First-principles data

crystal & case & method & remark & lg(k$_{des}$/s⁻¹), molecular desorption, T = 150 °C & lg(k$_{des}$/s⁻¹), molecular desorption, T = 250 °C & lg(k$_{des}$/s⁻¹), molecular desorption, T = 350 °C \\
\hline
chlorinated monoclinic HfO2(-111), with 2.3 terminal Cl and 6.9 bridging Cl per nm² & tricarbonyl(2,3-dimethylbutadiene)ruthenium adsorbed, 1.31 nm² cell & transition-state theory on optB88-vdW//r2SCAN+rVV10 & not checked against measurements; includes the strain of a crowded layer & 10.4 & 11.9 & 12.9 \\